Simulation summary

* Pt₃Tl₂ (space group P6₃/mmc, hexagonal): r2SCAN formation energy -0.16 eV/atom